| crystal | symmetry | case | functional | remark | theoretical bandgap energy [eV] | experiment |
|---|---|---|---|---|---|---|
| YCuP2 | I-4m2 | - | HSE | - | 0.00 | - |
| B$_2$O$_6$PtSr | R$\bar{3}$ | external pressure of 8 GPa | DFT-LDA | - | 2.30 | - |
| Cd2HgSe3 | Cc | - | GW (G0W0 from r²SCAN) | - | 0.71 | - |
| α-Bi$_2$O$_5$Se | - | - | DFT-LDA | - | 2.73 | - |
| RuTaVW | P4mm | under uniaxial strain of -3% in the [110] direction | HSE | - | 0.00 | - |
| InLaOY$_2$ | P4/mmm | lattice parameters set to Y$_2$ScInO values | DFT-LDA | - | 0.00 | - |
| FeMn$_2$Pb | F$\bar{4}$3m | - | HSE03 | not the ground state | 0.00 | - |
| wurtzite AlAs | P63mc | at 3 GPa | HSE | - | 2.41 | AlAs (F-43m) at ambient pressure: band gap = 2.2 eV (0 K) |